compound; system; theory; remark; result
amorphous In-Ga-Zn-O (In:Ga:Zn = 2:1:2); "In atom (bonded to 6 O; to 5 O without the defect; 3.89 Å from the defect) at interstitial H (charge -1; as H on metal; nearest metals Ga at 1.6 Å, Ga at 1.9 Å, Zn at 3.1 Å, In at 3.1 Å and Ga at 3.4 Å)"; LAK on r2SCAN geometries; "such values missed their lab check, which had only other elements; a learned potential made the glass; usually not the lowest form at this charge; includes a lasting rearrangement of the glass"; C_Q(¹¹⁵In) -144 MHz
O on C's site with added H near the interface of nitrided SiO2 on the polar faces of 4H-SiC; 3.3 Å into the 4H-SiC from interface 1 (4H-SiC Si face (0001), SiO2 nitrided); r2SCAN meta-GGA; "one site in one model; not checked against measurements"; passivation energy (negative if exothermic) relative to molecular H2, for EF at the 4H-SiC mid-gap 0.14 eV